Computed values

CuMg5Rh in P4/mmm, #123 by r2SCAN → incompressibility 61 GPa
AgCo7 in Fmm2, #42 by MACE-MPA-0 (machine-learned potential) → incompressibility 175 GPa
ScCo2 in Fd-3m by MACE-MPA-0 (machine-learned potential) → incompressibility 143 GPa
Hf6PtSn in P-3 by PET-MAD-S 1.6 (machine-learned potential) → incompressibility 112 GPa
GaO3Si in P-31m, #162 by MACE-MPA-0 (machine-learned potential) → incompressibility 139 GPa
Ca2Ni2O5 in P4/mmm, #123 by MACE-MPA-0 (machine-learned potential) → incompressibility 114 GPa
calcium disulfide in C2/c, #15 by MACE-MPA-0 (machine-learned potential) → incompressibility 47 GPa
F5GaMg in P-1, #2 by PET-MAD-S 1.6 (machine-learned potential) → incompressibility 40 GPa